Compound; System; Functional; Remark; Result
Gd,Ta-codoped polar orthorhombic HfO2 (Pca2₁) with 6.25% Gd and 6.25% Ta on the cation sites; fully relaxed, single Hf28Gd2Ta2O64 SQS; r²SCAN; -; "direction-averaged clamped-strain static permittivity 22.7; low-frequency dielectric constant along [100], the long axis, at constant strain 19.9; strain-clamped static dielectric constant εbb 25.0; polar-axis (c) static dielectric constant, strain-clamped 23.0"
polar orthorhombic (Pca21) Hf0.5Zr0.5O2 with Sn on 6.25% of the cation sites and uncompensated vacancies on 1.56% of the O sites; stress-free, one quasi-random Hf15Zr15Sn2O63 cell; r²SCAN; not checked against measurements; "direction-averaged clamped-strain static permittivity 24.2; mean high-frequency relative permittivity 4.95; low-frequency dielectric constant along [100], the long axis, at constant strain 20.7; strain-clamped static dielectric constant εbb 25.6; polar-axis (c) static dielectric constant, strain-clamped 26.1"
tetragonal (P42/nmc) ZrO2 with Si on 6.25% of the cation sites and Ti on 6.25% of the cation sites; stress-free, one quasi-random Zr28Si2Ti2O64 cell; LDA; "the same calculation in r2SCAN+rVV10 missed its lab check; the cell is held, and may deform if free"; "direction-averaged clamped-strain static permittivity 37.6; smallest principal component of the clamped static dielectric tensor 21.8; middle eigenvalue of the static dielectric tensor at fixed strain 41.7; maximum principal static dielectric constant, strain-clamped 49.4"